Calculated properties

At the r2SCAN+rVV10 level, an inhibitor layer of 1-octanethiol (bound by OctSH → C8H17S* + ½ H2) on bare Cu(111) surface (1.48 nm² supercell) (remark: this method missed its lab check on layers' densities and losses) shows an incremental reaction energy per molecule from 4 to 4.7 molecules per nm² of -1.42 eV, an incremental reaction energy per molecule from 4.7 to 5.4 molecules per nm² of -1.61 eV, an incremental reaction energy per molecule from 5.4 to 6.1 molecules per nm² of -2.42 eV and an incremental reaction energy per molecule from 6.1 to 6.7 molecules per nm² of 2.52 eV. According to optB88-vdW on rev-vdW-DF2 geometries, an ordered monolayer of the sulfonic acid C8H18O3S (R-SO3H → RSO3* + H*, R = octyl, H* on a surface anion) on bare α-Al2O3(0001) (remark: not checked against measurements; a small difference, which magnifies errors) has a differential reaction energy per molecule from 2.56 to 3.41 molecules/nm² (negative = favorable) of -4.1 eV and a differential reaction energy per molecule from 3.41 to 5.11 molecules/nm² (negative = favorable) of -2.5 eV. At the rev-vdW-DF2//r2SCAN+rVV10 level, an inhibitor layer of hexamethyldisilazane (bound by SiMe3(NHSiMe3) → Si2C6H18N* + ½ H2) on bare W(110) (1.48 nm² cell) (remark: r2SCAN+rVV10 missed its lab check on layers' densities and losses) shows an incremental reaction energy per molecule from 0 to 0.7 molecules per nm² of -1.32 eV and an incremental reaction energy per molecule from 0.7 to 1.3 molecules per nm² of -1.18 eV. At the BEEF-vdW on rev-vdW-DF2 geometries level, an ordered monolayer of the thiol C4H10S (R-SH → RS* + ½ H2, R = butyl) on pristine Pt(111) (remark: not checked against measurements; a small difference, which magnifies errors) shows a differential reaction energy per molecule from 3.75 to 4.28 molecules/nm² (negative = favorable) of -0.8 eV and a differential reaction energy per molecule from 4.28 to 5.00 molecules/nm² (negative = favorable) of -0.9 eV. According to rev-vdW-DF2, an ordered monolayer of the phosphonic acid C18H39O3P (R-PO(OH)2 → RPO3H* + H*, R = octadecyl, H* on a surface anion) on clean monoclinic HfO$_2$($\bar{1}$11) (remark: not checked against measurements; a small difference, which magnifies errors; at one density or more, a proton has passed between the heads, so the equation gives their average form; at one density or more, protons moved, so the layer isn't quite the equation's product) has a differential reaction energy per molecule from 2.29 to 4.58 molecules/nm² (negative = favorable) of -3.1 eV. At the r2SCAN+rVV10 on rev-vdW-DF2 geometries level, an ordered monolayer of the phosphonic acid C8H19O3P (R-PO(OH)2 → RPO3H* + ½ H2, R = octyl) on clean TiN(100) surface (remark: not checked against measurements; a small difference, which magnifies errors) shows a differential reaction energy per molecule from 3.20 to 3.74 molecules/nm² (negative = favorable) of -4.4 eV and a differential reaction energy per molecule from 3.74 to 4.48 molecules/nm² (negative = favorable) of -4.1 eV. According to RPBE//r2SCAN+rVV10, an inhibitor layer of chlorotrimethylsilane (bound by SiMe3Cl → SiC3H8Cl* + ½ H2) on bare Ru(0001) (1.57 nm² cell) (remark: r2SCAN+rVV10 missed its lab check on layers' densities and losses) has an incremental reaction energy per molecule from 0 to 0.6 molecules per nm² of 0.76 eV. According to r2SCAN+rVV10 on rev-vdW-DF2 geometries, an ordered monolayer of the alcohol C18H38O (R-OH → RO* + H*, R = octadecyl, H* on a surface anion) on clean monoclinic ZrO$_2$($\bar{1}$11) (remark: not checked against measurements; a small difference, which magnifies errors; at one density or more, protons moved, so the layer isn't quite the equation's product) has a differential reaction energy per molecule from 2.25 to 4.51 molecules/nm² (negative = favorable) of -2.8 eV. According to RPBE//r2SCAN+rVV10, an inhibitor layer of butanethiol (bound by BuSH → C4H9S* + H*) on clean TiSi$_2$(001) with the C54 structure (1.57 nm² supercell) (remark: r2SCAN+rVV10 missed its lab check on layers' densities and losses; the slab has a lower form) has an incremental reaction energy per molecule from 0 to 0.6 molecules per nm² of -0.91 eV, an incremental reaction energy per molecule from 0.6 to 1.3 molecules per nm² of -0.78 eV, an incremental reaction energy per molecule from 1.3 to 1.9 molecules per nm² of -0.70 eV, an incremental reaction energy per molecule from 1.9 to 2.6 molecules per nm² of -0.51 eV, an incremental reaction energy per molecule from 2.6 to 3.2 molecules per nm² of -0.69 eV and an incremental reaction energy per molecule from 3.2 to 3.8 molecules per nm² of -0.18 eV. According to BEEF-vdW on rev-vdW-DF2 geometries, an ordered monolayer of the thiol C12H26S (R-SH → RS* + H*, R = dodecyl, H* on a surface anion) on clean AlN(10$\bar{1}$0) surface (remark: not checked against measurements; a small difference, which magnifies errors) has a differential reaction energy per molecule from 2.59 to 3.24 molecules/nm² (negative = favorable) of -4.0 eV and a differential reaction energy per molecule from 3.24 to 4.32 molecules/nm² (negative = favorable) of -2.8 eV. At the BEEF-vdW on rev-vdW-DF2 geometries level, an ordered monolayer of the carboxylic acid C3H6O2 (R-COOH → RCOO* + H*, R = ethyl, H* on a surface anion) on TiO$_2$(101) (anatase, clean surface) (remark: not checked against measurements; a small difference, which magnifies errors; at one density or more, protons moved, so the layer isn't quite the equation's product) shows a differential reaction energy per molecule from 3.45 to 5.17 molecules/nm² (negative = favorable) of -1.0 eV. According to r2SCAN+rVV10, an inhibitor layer of 1,3-diisopropylimidazol-2-ylidene (bound by IiPr → C9H15N2* + ½ H2) on bare Mo(110) surface (1.54 nm² supercell) (remark: this method missed its lab check on layers' densities and losses) has an incremental reaction energy per molecule from 0 to 0.7 molecules per nm² of -3.70 eV, an incremental reaction energy per molecule from 0.7 to 1.3 molecules per nm² of -3.32 eV and an incremental reaction energy per molecule from 1.3 to 2 molecules per nm² of -1.81 eV. At the optB88-vdW on rev-vdW-DF2 geometries level, an ordered monolayer of the thiol C6H5F9S (R-SH → RS* + ½ H2, R = 1H,1H,2H,2H-perfluorohexyl) on pristine Ag(111) (remark: not checked against measurements; without the metal adatoms that real thiolates bind; a small difference, which magnifies errors) shows a differential reaction energy per molecule from 2.32 to 2.78 molecules/nm² (negative = favorable) of -1.3 eV and a differential reaction energy per molecule from 2.78 to 3.47 molecules/nm² (negative = favorable) of -1.5 eV. According to r2SCAN+rVV10 on rev-vdW-DF2 geometries, an ordered monolayer of the phosphonic acid C12H27O3P (R-PO(OH)2 → RPO3H* + ½ H2, R = dodecyl) on pristine Rh(111) (remark: not checked against measurements; a small difference, which magnifies errors) has a differential reaction energy per molecule from 3.22 to 4.02 molecules/nm² (negative = favorable) of -2.9 eV and a differential reaction energy per molecule from 4.02 to 4.60 molecules/nm² (negative = favorable) of -2.3 eV. According to BEEF-vdW on rev-vdW-DF2 geometries, an ordered monolayer of the thiol C4H10S (R-SH → RS* + ½ H2, R = butyl) on pristine Co(0001) (remark: not checked against measurements; a small difference, which magnifies errors) has a differential reaction energy per molecule from 3.81 to 4.76 molecules/nm² (negative = favorable) of -1.4 eV and a differential reaction energy per molecule from 4.76 to 5.44 molecules/nm² (negative = favorable) of -1.5 eV. According to HSE06-D3(BJ)//r2SCAN+rVV10, an inhibitor layer of benzaldehyde (bound by benzaldehyde + H* → C7H7O*) on a-SiO$_2$ with a surface OH coverage of 4.1 per nm² (1.45 nm² supercell) (remark: r2SCAN+rVV10 missed its lab check on layers' densities and losses; one patch of a glass that a learned potential made; the slab has a lower form; this layer may not form) has an incremental reaction energy per molecule from 0 to 0.7 molecules per nm² of -1.09 eV, an incremental reaction energy per molecule from 0.7 to 1.4 molecules per nm² of -0.59 eV, an incremental reaction energy per molecule from 1.4 to 2.1 molecules per nm² of -0.55 eV, an incremental reaction energy per molecule from 2.1 to 2.8 molecules per nm² of -0.60 eV, an incremental reaction energy per molecule from 2.8 to 3.4 molecules per nm² of -0.57 eV and an incremental reaction energy per molecule from 3.4 to 4.1 molecules per nm² of 0.47 eV.